r²SCAN on HSE06 geometries predicts that a vacancy–Y defect pair (V_Al–Y_Al) in wurtzite AlN in P6₃mc, hexagonal (charge 0, spin 3/2, about Cs symmetry, nucleus: Al with 4 N at 1.87 to 1.89 Å, 1.89 Å from the atom with the most spin, mean of 2 alike) has a quadrupole coupling eQVzz/h of ²⁷Al of 3.74 MHz and a net spin on the atom (in its Voronoi cell) of 0.001 electrons.